- AlMe3 adsorbed on fluorinated rutile TiO2(110), with 5.2 terminal F and 5.2 bridging F per nm², non-dissociative adsorption, θ = 0.87 nm⁻²: HSE06-D3//r²SCAN+rVV10 (remark: not checked against measurements; the gap nearly closes, so it's sensitive to the cell and method; depends on the slab's thickness; the surface is metastable, as it has a lower form; at best metastable, as a reacted form is lower in r2SCAN+rVV10) E(adsorbate/surface) − E(surface) − ½E(Al2Me6) 0.07 eV
- the reaction Ta((CH3)3CN)(N(CH3)2)3* → Ta((CH3)3CN)(CH3NCH2)(N(CH3)2)2* + H* on Si-terminated TaSi2(10-12): harmonic transition-state theory on r²SCAN+rVV10//rev-vdW-DF2 (remark: the same calculation in rev-vdW-DF2 missed its lab check on barriers) log10 of the rate constant of the forward reaction in s⁻¹ at 200 °C -0.6, log10 of the rate constant of the forward reaction in s⁻¹ at 300 °C 1.7, log10 of the rate constant of the forward reaction in s⁻¹ at 400 °C 3.3, log10 of the reverse rate coefficient in s⁻¹ per surface site at 300 °C, for unit coverages of the reacting species -1.7, log10 of the probability of reaction per surface impingement from the gas at 300 °C 0.0
- YHg [No. 221], r²SCAN geometry: DFT-PBEsol mean Fermi velocity vF 4.97 ×10⁵ m/s
- amorphous Ta2O5 sandwiched between TiN(001) electrodes with 5.2 additional O atoms/nm², O atom (bonded to 2 Ta at 1.83 to 2.02 Å with an angle of 139°; 4.0 Å into the amorphous Ta2O5 from the electrode's outer plane) in a stack: PBEsol ΔSCF on r²SCAN geometries (remark: atoms' shifts narrowly missed their lab check; one small model of the interface; the shift's zero is unsure by a few tenths of an eV) O 1s binding energy shift relative to the average in amorphous Ta2O5 at 3 to 5.5 Å from the metal 0.30 eV, initial-state O 1s core-level BE shift (zero at the mean line 3–5.5 Å from the metal in amorphous Ta2O5) 0.35 eV, final-state term of ΔEB(O 1s) relative to the mean line 3–5.5 Å from the metal in a-Ta2O5 -0.05 eV
- zirconium-alloyed rutile TiO2 containing 1 Zr in place of Ti per 8 formula units, pseudomorphic (101) layer on IrO2, P-1 symmetry: DFT (LDA) (remark: not checked against measurements; for one orientation of the dopants; its symmetry isn't settled) strain-induced energy change ΔE from the zero-stress state 23.4 meV per formula unit, average in-plane normal stress (positive in tension) -6.3 GPa, in-plane epitaxial strain applied through basal lattice constant a (positive for tension) -3.26 %, film in-plane strain set through cell parameter c (positive in tension) 6.06 %
- second intermediate in the aqueous cleavage of the Sn-O bond of Sn(OH)3-OGa(OH)2(H2O) (a cluster model of an oxide of In, Ga, Zn or Sn, such as IGZO or ITO) by oxalic acid, 3 further explicit waters, etchant at 1 mol/L, a path on which the metal first binds the new group; at this point: with the bond whole and a new group other than water on the metal: B3LYP-D4/C-PCM tin–oxygen separation along the bond to the leaving group 2.116 Å
- amorphous HfO2 with 6.7 OH/nm², reaction O-H* + Ru(EtCp)2 → O-Ru(EtCp)* + EtCpH (Ru(EtCp)2 = bis(ethylcyclopentadienyl)ruthenium) at a full inhibitor layer of butylphosphonic acid (bound by BuPO3H2 + OH* → PC4H10O3* + H2O; 3.3 per nm²), less one molecule per cell,, 1.19 nm² supercell: HSE06-D3(BJ)//r²SCAN+rVV10 (remark: not checked against measurements; one patch of a glass that a learned potential made) reaction energy with the products still adsorbed, referenced to the separated reactants 0.68 eV, ΔE, separated reactants → separated products 1.17 eV
- 3C-SiC [No. 216], oxygen atom occupying a carbon lattice site, 3C polytype, charge +1, spin 1/2, about Td symmetry, nucleus: Si with 4 C at 1.87 to 1.89 Å, 3.09 Å from the atom with the most spin, mean of 12 alike: r²SCAN on HSE06 geometries (remark: the cell is far too small for this state) Voronoi atomic spin population ρ 0.010 electrons